First-principles data

HISS predicts that Zr2Al2Si2C5 (R-3m) has an electronic DOS in a window of about ±0.4 eV centered on the Fermi energy of 0.093 states/eV per atom, a modulus of rigidity (Hill average) of 159.8 GPa, an aggregate Young's modulus Y (VRH) of 384.1 GPa, a second-order elastic constant C11 of 456.2 GPa, a second-order elastic constant C12 of 147.9 GPa and a second-order elastic constant C13 of 101.4 GPa.
LDA (VWN) predicts that Au₃Pt₂Ba (P6/mmm) (remark: doubtful) has an electronic DOS in a window of about ±0.4 eV centered on the Fermi energy of 0.410 states/eV per atom.
DFT-LDA predicts that NiLaGeN (P4/nmm) has an electronic DOS in a window of about ±0.4 eV centered on the Fermi energy of 0.451 states/eV per atom.
r2SCAN meta-GGA predicts that Mg12Nd (C2/m) has an electronic DOS in a window of about ±0.4 eV centered on the Fermi energy of 0.493 states/eV per atom, a spin polarization near the Fermi level of 20.17 % and a maximum site-projected spin moment of 3.157 Bohr magnetons.
HSE06 hybrid DFT gives a neutral In vacancy in InMn₄Hf (F4̄3m) (24-atom cell) an electronic DOS in a window of about ±0.4 eV centered on the Fermi energy of 0.385 states/eV per atom, a spin polarization near the Fermi level of -11.98 % and a maximum site-projected spin moment of 3.648 Bohr magnetons.
HSE06 hybrid DFT gives Ba2Ir2AlIn7 (P2/m) an electronic DOS in a window of about ±0.4 eV centered on the Fermi energy of 0.270 states/eV per atom and a mixing energy relative to BaIrIn₄ and BaIrAl₄ in the Pmma structure of -36.04 meV per atom.
MS1 gives Zn₄Au₃PdBa₂ (P4̄m2) an electronic DOS in a window of about ±0.4 eV centered on the Fermi energy of 0.448 states/eV per atom.
GGA-PBEsol predicts that a neutral O vacancy in Sc3GaO (P63/mmc) (30-atom cell) has an electronic DOS in a window of about ±0.4 eV centered on the Fermi energy of 0.876 states/eV per atom.
GGA-PBEsol predicts that neutral antisite Zr on the Ge sublattice (site 1 of 3) in Ni₆ZrGe₆ (P3̄1m) (39-atom cell) has an electronic DOS in a window of about ±0.4 eV centered on the Fermi energy of 0.617 states/eV per atom.
HSE06 hybrid DFT predicts that Ni₉LuYMg (R3m) has an electronic DOS in a window of about ±0.4 eV centered on the Fermi energy of 0.267 states/eV per atom, a spin polarization near the Fermi level of 9.62 % and a maximum site-projected spin moment of 0.729 Bohr magnetons.
HSE06 hybrid DFT predicts that Zr substituting for Ba in BaTa4O6 (P4/mmm) (1 in 4) (remark: doubtful: a missing or small moment may come from starting with too little spin, or none) has an electronic DOS in a window of about ±0.4 eV centered on the Fermi energy of 0.199 states/eV per atom.
r2SCAN meta-GGA gives Mo₁₄WNb (P4/mmm) an electronic DOS in a window of about ±0.4 eV centered on the Fermi energy of 0.547 states/eV per atom.
HSE06 hybrid DFT predicts that a neutral Ag vacancy (site 2 of 7) in Sn₃Ag₁₂Au (Amm2) (32-atom cell) has an electronic DOS in a window of about ±0.4 eV centered on the Fermi energy of 0.262 states/eV per atom.
GGA-PBEsol gives a neutral Sn vacancy (next to 2 Ag, 1 Au and 3 Pd) in Sn₄AgAuPd₂ (P2/m) (32-atom cell) an electronic DOS in a window of about ±0.4 eV centered on the Fermi energy of 0.418 states/eV per atom.
r2SCAN meta-GGA gives Zn substituting for Fe in AlFe₂Ge (Fm3̄m) (1 in 16) (remark: doubtful: the cells may be in different spin or electronic states, so their differences needn't come from the stated change) an electronic DOS in a window of about ±0.4 eV centered on the Fermi energy of 0.607 states/eV per atom, a spin polarization near the Fermi level of -17.12 %, a total spin moment per cell of 2.547 Bohr magnetons and a maximum site-projected spin moment of 1.148 Bohr magnetons.
r2SCAN meta-GGA gives neutral antisite Cd on the P sublattice in CdPt₅P (P4/mmm) (28-atom cell) an electronic DOS in a window of about ±0.4 eV centered on the Fermi energy of 0.565 states/eV per atom.
r2SCAN meta-GGA gives neutral N at an interstitial site in Y₈GeAs₃Te₃ (R3̄m) (30-atom cell) an electronic DOS in a window of about ±0.4 eV centered on the Fermi energy of 0.331 states/eV per atom.
DFT-LDA predicts that Sb substituting for Sn in a sheet of Sn₂NbS₆ (1 in 8) has an electronic DOS in a window of about ±0.4 eV centered on the Fermi energy of 0.225 states/eV per atom.
r2SCAN meta-GGA predicts that Mn substituting for Nb in NbGe₂ (P3₂12) (1 in 9) has an electronic DOS in a window of about ±0.4 eV centered on the Fermi energy of 0.343 states/eV per atom, a spin polarization near the Fermi level of 5.98 % and a maximum site-projected spin moment of 3.628 Bohr magnetons.
HSE06 hybrid DFT gives a neutral Nb vacancy in ZnNbTi₂ (P4/mmm) (32-atom cell) an electronic DOS in a window of about ±0.4 eV centered on the Fermi energy of 0.815 states/eV per atom.
HSE06 hybrid DFT predicts that a neutral Hf vacancy (site 1 of 2) in MoTa₅Hf₂C₆ (P1) (28-atom cell) has an electronic DOS in a window of about ±0.4 eV centered on the Fermi energy of 0.235 states/eV per atom.
HISS gives a neutral Zn-on-Mg antisite in Mg2Cu3Zn (P63/mmc) (36-atom cell) an electronic DOS in a window of about ±0.4 eV centered on the Fermi energy of 0.280 states/eV per atom.
DFT-LDA predicts that InWOBr₄ (P1̄) has an electronic DOS in a window of about ±0.4 eV centered on the Fermi energy of 0.546 states/eV per atom.
GGA-PBEsol predicts that Mn substituting for Nb (site 2 of 2) in Nb2C (Pnma) (1 in 16) has an electronic DOS in a window of about ±0.4 eV centered on the Fermi energy of 0.471 states/eV per atom, a spin polarization near the Fermi level of -0.23 %, a total spin moment per cell of 0.948 Bohr magnetons and a maximum site-projected spin moment of 1.164 Bohr magnetons.